Simulation summary

Formula	Symmetry	Case	Functional	Computed E<sub>g</sub> [eV]
Ga-jadeite (NaGaSi<sub>2</sub>O<sub>6</sub>)	-	+0.75% uniaxial strain along [100]	GLLB-SC	7.09
Sr2SnS4	Ama2	+2% uniaxial strain along [100]	HSE06@PBE	3.52